DFT results

Calculations on YMnRuP2 in I-4m2, No. 119 with r2SCAN yield a mean Bader basin volume (Y) of 14.3 Å³, a mean Bader basin volume (Mn) of 10.9 Å³, a mean Bader basin volume (Ru) of 17.1 Å³ and a mean Bader basin volume (P) of 17.3 Å³.

Calculations on WMo3Te2Se6 in P3m1, No. 156 with r2SCAN+rVV10 yield a mean Bader basin volume (W) of 14.6 Å³, a mean Bader basin volume (Mo) of 14.5 Å³, a mean Bader basin volume (Te) of 28.0 Å³ and a mean Bader basin volume (Se) of 24.6 Å³.

Calculations on Ca2Cd3O5 in C2/m, No. 12 with r2SCAN yield a mean Bader basin volume (Ca) of 11.2 Å³, a mean Bader basin volume (Cd) of 14.4 Å³ and a mean Bader basin volume (O) of 13.4 Å³.

Calculations on MoCoNi2 in Cmcm, No. 63 with r2SCAN yield a mean Bader basin volume (Mo) of 13.0 Å³, a mean Bader basin volume (Co) of 11.0 Å³ and a mean Bader basin volume (Ni) of 11.2 Å³.

Calculations on Sr2Pd4CuAs3 in P-4m2, No. 115 with r2SCAN yield a mean Bader basin volume (Sr) of 18.0 Å³, a mean Bader basin volume (Pd) of 20.1 Å³, a mean Bader basin volume (Cu) of 14.9 Å³ and a mean Bader basin volume (As) of 20.9 Å³.

Calculations on PdPtAuIn in F-43m with r2SCAN yield a mean Bader basin volume (Pd) of 16.1 Å³, a mean Bader basin volume (Pt) of 19.0 Å³, a mean Bader basin volume (Au) of 17.8 Å³ and a mean Bader basin volume (In) of 14.4 Å³.

Calculations on Cs3B3O4(OH)4·2H2O in Cmc21, No. 36 with r2SCAN yield a mean Bader basin volume (Cs) of 34.3 Å³, a mean Bader basin volume (H) of 1.9 Å³, a mean Bader basin volume (B) of 1.4 Å³ and a mean Bader basin volume (O) of 16.2 Å³.

With r2SCAN, we obtain for LaPd5Si2 in Immm, No. 71 a mean Bader basin volume (La) of 21.1 Å³, a mean Bader basin volume (Pd) of 18.1 Å³ and a mean Bader basin volume (Si) of 12.2 Å³.

With r2SCAN, we obtain for La2Al in P-62m, No. 189 a mean Bader basin volume (La) of 29.9 Å³ and a mean Bader basin volume (Al) of 36.9 Å³.

With r2SCAN, we obtain for FeV2S4 in P1, No. 1 a mean Bader basin volume (Fe) of 10.2 Å³, a mean Bader basin volume (V) of 9.5 Å³ and a mean Bader basin volume (S) of 21.7 Å³.

Calculations on La6CoRhPt2 in R3, No. 146 with r2SCAN yield a mean Bader basin volume (La) of 28.6 Å³, a mean Bader basin volume (Co) of 26.7 Å³, a mean Bader basin volume (Rh) of 31.9 Å³ and a mean Bader basin volume (Pt) of 34.2 Å³.

With r2SCAN, we obtain for La3AuAl3Sn2 in P-62m, No. 189 a mean Bader basin volume (La) of 23.9 Å³, a mean Bader basin volume (Au) of 32.0 Å³, a mean Bader basin volume (Al) of 19.0 Å³ and a mean Bader basin volume (Sn) of 34.5 Å³.

With r2SCAN, we obtain for Ba2Ca3Al5Si5 in P-6m2, No. 187 a mean Bader basin volume (Ba) of 28.9 Å³, a mean Bader basin volume (Ca) of 14.8 Å³, a mean Bader basin volume (Al) of 14.6 Å³ and a mean Bader basin volume (Si) of 38.0 Å³.

With r2SCAN+rVV10, we obtain for K2CeMgSe4 in P2/m, No. 10 a mean Bader basin volume (K) of 21.3 Å³, a mean Bader basin volume (Ce) of 19.4 Å³, a mean Bader basin volume (Mg) of 6.5 Å³ and a mean Bader basin volume (Se) of 38.6 Å³.

With r2SCAN, we obtain for LiHC2O2 in P-1, No. 2 a mean Bader basin volume (Li) of 3.2 Å³, a mean Bader basin volume (H) of 6.5 Å³, a mean Bader basin volume (C) of 7.3 Å³ and a mean Bader basin volume (O) of 17.0 Å³.

With r2SCAN, we obtain for SrTa2O3(PO4)2 in R-3m, No. 166 a mean Bader basin volume (Sr) of 17.7 Å³, a mean Bader basin volume (Ta) of 9.0 Å³, a mean Bader basin volume (P) of 2.8 Å³ and a mean Bader basin volume (O) of 16.0 Å³.

Calculations on Y3GaAl3 in Imm2, No. 44 with r2SCAN yield a mean Bader basin volume (Y) of 18.4 Å³, a mean Bader basin volume (Ga) of 29.4 Å³ and a mean Bader basin volume (Al) of 25.3 Å³.

With r2SCAN+rVV10, we obtain for Cs2KBiCl6 in P21/c, No. 14 a mean Bader basin volume (Cs) of 40.0 Å³, a mean Bader basin volume (K) of 20.1 Å³, a mean Bader basin volume (Bi) of 19.9 Å³ and a mean Bader basin volume (Cl) of 36.8 Å³.

Calculations on PbC4NH5S2 in P-1, No. 2 with r2SCAN yield a mean Bader basin volume (N) of 13.7 Å³, a mean Bader basin volume (H) of 5.7 Å³, a mean Bader basin volume (Pb) of 30.6 Å³, a mean Bader basin volume (C) of 9.5 Å³ and a mean Bader basin volume (S) of 28.9 Å³.

With r2SCAN+rVV10, we obtain for RbSO2Br in Pmmn, No. 59 a mean Bader basin volume (Rb) of 27.1 Å³, a mean Bader basin volume (S) of 12.8 Å³, a mean Bader basin volume (Br) of 36.2 Å³ and a mean Bader basin volume (O) of 19.3 Å³.

Calculations on WNi9Ga2 in P4/mmm, No. 123 with r2SCAN yield a mean Bader basin volume (W) of 13.1 Å³, a mean Bader basin volume (Ni) of 11.0 Å³ and a mean Bader basin volume (Ga) of 11.2 Å³.

With r2SCAN, we obtain for MgPd15Sb4 in P4/mmm, No. 123 a mean Bader basin volume (Mg) of 5.5 Å³, a mean Bader basin volume (Pd) of 16.5 Å³ and a mean Bader basin volume (Sb) of 17.1 Å³.

With r2SCAN, we obtain for NiRh3Ge4 in Pm, No. 6 a mean Bader basin volume (Ni) of 12.4 Å³, a mean Bader basin volume (Rh) of 16.5 Å³ and a mean Bader basin volume (Ge) of 14.0 Å³.

Calculations on MgSn4Te5 in R-3m with r2SCAN+rVV10 yield a mean Bader basin volume (Mg) of 7.4 Å³, a mean Bader basin volume (Sn) of 25.5 Å³ and a mean Bader basin volume (Te) of 39.5 Å³.